DFT results

amorphous HfO2 with 6.7 OH per nm², reaction Si2H6 → SiH2(SiH3)* + H*, 1.19 nm² cell; optB88-vdW//r2SCAN+rVV10 (remark: r2SCAN+rVV10 missed its lab check on barriers; a lower path may exist; one patch of a glass that a learned potential made; other bonds change too; the saddle may be that of another motion); reaction barrier from the adsorbed state: 1.10 eV; ΔE‡ relative to the separated reactants: 0.42 eV
bare Mo(110), reaction Ru(cymene)(chd) → C16H21Ru* + H* (by C-H scission; Ru(cymene)(chd) = (1,3-cyclohexadiene)(p-cymene)ruthenium), 1.12 nm² cell; optB88-vdW//r2SCAN+rVV10 (remark: r2SCAN+rVV10 missed its lab check on barriers; crowded by its periodic images; the adsorbed molecule has a nearly broken bond); reaction barrier from the adsorbed state: 1.92 eV
bare amorphous Al2O3, reaction Ru(EtCp)2 → Ru(EtCp)* + EtCp* (Ru(EtCp)2 = bis(ethylcyclopentadienyl)ruthenium) at a full inhibitor layer of aniline (bound by aniline → C6H6N* + H*; 2.7 per nm²), less one molecule per cell,, 1.11 nm² cell; optB88-vdW//r2SCAN+rVV10 (remark: not checked against measurements; an unconfirmed saddle; crowded by its periodic images; one patch of a glass that a learned potential made); reaction barrier from the adsorbed state: 4.04 eV
clean TiN(100), reaction MoO2Cl2 → MoO2Cl2* (between the inhibitors) at a full inhibitor layer of 2,2,6,6-tetramethyl-3,5-heptanedione (enol) (bound by Hthd → C11H19O2* + ½ H2; 1.7 per nm²), A = 1.78 nm² per cell; optB88-vdW//r2SCAN+rVV10 (remark: not checked against measurements; its electronic state is in doubt; the adsorbed precursor is ionized, so this holds only at about one per cell; the top may be a constrained point on the way into the layer); reaction barrier from the adsorbed state: 0.20 eV
clean distorted cubic-phase TaN(100), reaction C2H3O2* + H2 → AcOH + H* at a full inhibitor layer of acetic acid (bound by AcOH → C2H3O2* + ½ H2; 5.2 per nm²), A = 1.54 nm² per cell; optB88-vdW//r2SCAN+rVV10 (remark: r2SCAN+rVV10 missed its lab check on layers' densities and losses; a structure isn't fully relaxed; the ideal slab's distortion is peculiar to this cell; the top comes before the co-reactant splits); reaction barrier from the adsorbed state: 1.21 eV; ΔE‡ relative to the separated reactants: 1.13 eV
Si(110), with one H on each top Si atom, reaction Si3H8 → SiH(SiH3)2* + H* (opening one of the surface's Si-Si bonds), 1.25 nm² cell; optB88-vdW//r2SCAN+rVV10 (remark: r2SCAN+rVV10 missed its lab check on barriers); reaction barrier from the adsorbed state: 2.54 eV; ΔE‡ relative to the separated reactants: 2.05 eV
a-InGaZnO$_4$ (6.9 OH/nm²), reaction Hf(NEtMe)4 → Hf(NEtMe)3* + NEtMe* (Hf(NEtMe)4 = tetrakis(ethylmethylamido)hafnium), A = 2.33 nm² per cell; rev-vdW-DF2//r2SCAN+rVV10 (remark: r2SCAN+rVV10 missed its lab check on barriers; a higher saddle may lie on the way; a lower path may exist; includes a rearrangement of the surface; one patch of a glass that a learned potential made; the adsorbed molecule has a nearly broken bond; the slab has a lower form); reaction barrier from the adsorbed state: 1.26 eV
α-cristobalite SiO2(101) with 4.9 Si-H per nm², reaction Si-H* + Mo(PhEt)2 → Si-Mo(PhEt)(PhEt·H)* (Mo(PhEt)2 = bis(ethylbenzene)molybdenum), 1.63 nm² cell; HSE06-D3(BJ)//r2SCAN+rVV10 (remark: r2SCAN+rVV10 missed its lab check on barriers; a lower path may exist; the saddle may be that of another motion); reaction barrier from the adsorbed state: 1.92 eV; ΔE‡ relative to the separated reactants: 1.16 eV
amorphous WO3 with 4.1 OH per nm² (a model of tungsten's native oxide), carrying the product of O-H* + RuCpEt(CO)2 → O-Ru(C5H5)(CO)2* + C2H6, reaction Ru(C5H5)(CO)2* + H2 → RuH(CO)2* + CpH, A = 1.46 nm² per cell; rev-vdW-DF2//r2SCAN+rVV10 (remark: not checked against measurements; a lower path may exist; one patch of a glass that a learned potential made; the precursor's own reaction is doubtful); reaction barrier from the adsorbed state: 1.85 eV; ΔE‡ relative to the separated reactants: 1.75 eV
bare Co(0001) slab, reaction MoCl5 → MoCl4* + Cl* at a full inhibitor layer of butanethiol (bound by BuSH → C4H9S* + ½ H2; 6.1 per nm²), A = 1.47 nm² per cell; optB88-vdW//r2SCAN+rVV10 (remark: not checked against measurements; a surface atom is drawn up, over an unknown barrier; from a constrained structure, not a true saddle; the adsorbed precursor is ionized, so this holds only at about one per cell); reaction barrier from the adsorbed state: 3.13 eV
clean NiAl(110), reaction Hf(MeCp)2Me(OMe) → Hf(MeCp)2(OMe)* + Me* (Hf(MeCp)2Me(OMe) = methoxo(methyl)bis(methylcyclopentadienyl)hafnium), A = 0.92 nm² per cell; optB88-vdW//r2SCAN+rVV10 (remark: r2SCAN+rVV10 missed its lab check on barriers); reaction barrier from the adsorbed state: 1.42 eV; ΔE‡ relative to the separated reactants: 0.14 eV
β-Si3N4(0001) with 6.0 OH and 6.0 NH per nm², carrying the product of O-H* + Ru(EtCp)(NC4H4) → O-Ru(EtCp)* + pyrrole, reaction Ru(EtCp)* + H2 → RuH* + EtCpH, A = 1.50 nm² per cell; optB88-vdW//r2SCAN+rVV10 (remark: not checked against measurements; a spin crossing wasn't calculated; the saddle may be that of another motion; the slab has a lower form); reaction barrier from the adsorbed state: 4.08 eV; ΔE‡ relative to the separated reactants: 3.56 eV
amorphous Ta$_2$O$_5$ with 4.7 OH per nm², carrying the product of O-H* + MoOF$_4$ → O-MoOF$_3$* + HF, reaction MoOF3* + H2 → MoHOF2* + HF, A = 1.27 nm² per cell; HSE06-D3(BJ)//r2SCAN+rVV10 (remark: not checked against measurements; an unconfirmed saddle; one patch of a glass that a learned potential made; the precursor's own reaction is doubtful; the slab has a lower form); reaction barrier from the adsorbed state: 1.30 eV; ΔE‡ relative to the separated reactants: 1.22 eV
amorphous TiO$_2$ with 4.1 OH per nm², functionalized through O-H* + Ru(cymene)(chd) → O-Ru(cymene)(chd·H)*, chd = cyclohexadiene, reaction Ru(cymene)(chd·H)* + H2 → Ru(chd·H)(H2)* + cymene (with the co-reactant's H-H bond parted), A = 1.46 nm² per cell; HSE06-D3(BJ)//r2SCAN+rVV10 (remark: not checked against measurements; a lower path may exist; an approximate top, which may be no true saddle; one patch of a glass that a learned potential made); reaction barrier from the adsorbed state: 1.71 eV; ΔE‡ relative to the separated reactants: 1.60 eV
bare W(110) slab, reaction C5H15N2Si* → CH3* + C4H12N2Si* at a full inhibitor layer of tris(dimethylamino)(methyl)silane (bound by SiMe(NMe2)3 → SiC5H15N2* + C2H6N*; 1.3 per nm²), A = 1.48 nm² per cell; rev-vdW-DF2//r2SCAN+rVV10 (remark: r2SCAN+rVV10 missed its lab check on layers' densities and losses; a higher saddle may lie on the way); reaction barrier: 1.13 eV
AlN(0001), with NH2 on three in four of the top Al atoms and NH3 on the rest, carrying the product of N-H* + Ru(EtCp)(NC4H4) → N-Ru(EtCp)* + pyrrole, reaction Ru(EtCp)* + H2 → RuH(EtCp)* + H* (with that H on an atom that held the fragment), A = 1.00 nm² per cell; HSE06-D3(BJ)//r2SCAN+rVV10 (remark: not checked against measurements; the polar slab has an unscreened field; the precursor's own reaction is doubtful); reaction barrier from the adsorbed state: 0.91 eV; ΔE‡ relative to the separated reactants: 0.81 eV; E(adsorbed products) − E(separated reactants): -0.26 eV
hydroxylated monoclinic ZrO2(-111), with 4.5 bridging OH per nm², reaction O-H* + Mo(cht)(CO)3 → O-Mo(CO)3(cht·H)* (Mo(cht)(CO)3 = tricarbonyl(cycloheptatriene)molybdenum), 1.33 nm² cell; rev-vdW-DF2//r2SCAN+rVV10 (remark: r2SCAN+rVV10 missed its lab check on barriers; a lower, reacted state exists; includes a rearrangement of the surface); reaction barrier from the adsorbed state: 0.67 eV
bare Ru(0001), reaction Cu(dmap)2 → C10H23CuN2O2* + H* (by C-H scission; Cu(dmap)2 = bis(1-dimethylamino-2-propoxo)copper), 1.57 nm² cell; optB88-vdW//r2SCAN+rVV10 (remark: r2SCAN+rVV10 missed its lab check on barriers; other bonds change too; the adsorbed molecule has a nearly broken bond); reaction barrier from the adsorbed state: 0.87 eV
disordered RuO2 layer on Ru(0001), with 3.8 OH per nm² (a model of ruthenium's native oxide), reaction RuCpEt(CO)2 → RuC7H5O2* + C2H5* (RuCpEt(CO)2 = dicarbonyl(cyclopentadienyl)(ethyl)ruthenium), 1.57 nm² cell; r2SCAN+rVV10 (remark: this method missed its lab check on barriers; one patch of a glass that a learned potential made); reaction barrier from the adsorbed state: 1.41 eV; ΔE‡ relative to the separated reactants: 0.28 eV
OH-covered wurtzite CoO(0001) (5.7 bridging OH/nm²) as a model for the native oxide on Co, reaction O-H* + SiMe2(NMe2)2 → O-SiMe2(NMe2)* + HNMe2 (SiMe2(NMe2)2 = bis(dimethylamino)dimethylsilane), A = 1.40 nm² per cell; HSE06-D3(BJ)//r2SCAN+rVV10 (remark: r2SCAN+rVV10 missed its lab check on barriers; a lower path may exist; includes a rearrangement of the surface); reaction barrier from the adsorbed state: 1.26 eV
amorphous MoO3 with 4.1 OH per nm² (a model of molybdenum's native oxide), carrying the product of O-H* + Ru(EtCp)(dmpd) → O-Ru(EtCp)* + Hdmpd, reaction Ru(EtCp)* + H2 → RuH(EtCp)* + H* (with that H on an atom that held the fragment), A = 1.46 nm² per cell; optB88-vdW//r2SCAN+rVV10 (remark: not checked against measurements; from a constrained structure, not a true saddle; one patch of a glass that a learned potential made; the precursor's own reaction is doubtful); reaction barrier from the adsorbed state: 0.70 eV; ΔE‡ relative to the separated reactants: 0.56 eV
bare C54 TiSi$_2$(001) surface, reaction Ru(PhEt)(Et-chd) → C16H21Ru* + H* (by C-H scission, with further changes of bonds; Ru(PhEt)(Et-chd) = (1-ethyl-1,4-cyclohexadiene)(ethylbenzene)ruthenium), A = 1.57 nm² per cell; rev-vdW-DF2//r2SCAN+rVV10 (remark: r2SCAN+rVV10 missed its lab check on barriers; a lower path may exist; crowded by its periodic images; other bonds change too; the adsorbed molecule has a nearly broken bond; the slab has a lower form); reaction barrier from the adsorbed state: 0.67 eV
Cu(100) surface with a c(2×2) half layer of Cl in fourfold hollows, reaction RuO4 → RuO3* + O*, A = 1.01 nm² per cell; r2SCAN+rVV10 (remark: this method missed its lab check on barriers; a higher saddle may lie on the way; other bonds change too; the saddle may be that of another motion); reaction barrier from the adsorbed state: 0.30 eV; ΔE‡ relative to the separated reactants: -0.06 eV
bare Rh(111) slab, reaction MoO2Cl2 → MoOCl2* + O*, A = 0.99 nm² per cell; rev-vdW-DF2//r2SCAN+rVV10 (remark: r2SCAN+rVV10 missed its lab check on barriers; its electronic state is in doubt; r2SCAN+rVV10's magnetism here may be an artefact); reaction barrier from the adsorbed state: 0.73 eV; ΔE‡ relative to the separated reactants: -1.08 eV